Computed values

SrNiPdAlSi in Pma2 was studied in DFT-r2SCAN, where its average DOS within approximately ±0.4 eV of the Fermi level equals 0.582 states/eV per atom. ordered Hf$_{0.4}$Zr$_{0.6}$Se$_{0.8}$Te$_{1.2}$ in #8 was studied in MGGAC, where its average DOS within approximately ±0.4 eV of the Fermi level equals 0.154 states/eV per atom. Ag7Ni2Sn2Sb in P-3m1 (at 12 GPa) was studied in DFT-PBEsol, where its average DOS within approximately ±0.4 eV of the Fermi level equals 0.328 states/eV per atom. Within DFT-r2SCAN, Ta$_6$CuAu in #123 (using the Ta$_6$AgAu cell parameters) is found to have an average DOS within approximately ±0.4 eV of the Fermi level of 0.871 states/eV per atom.